When near-interfacial V_O defect containing 2 added F atoms, a-HfO2 on a-SiO2 (2.7 Å into the a-HfO2 from interface 1) is calculated with HSE06 (remark: one site in one model; one charge is only metastable; the glass itself may hold the carrier; includes a wider rearrangement of the stack; this method missed its lab check), the transition level above valence band of amorphous HfO2 (+1/0) is -0.18 eV.